We ran PBE+D3(BJ) on a nanosheet of trigonal ordered In0.5Ga0.5Se0.5Te0.5 in P3m1, no. 156 (2 ML) and found that its electron affinity is 3.91 eV.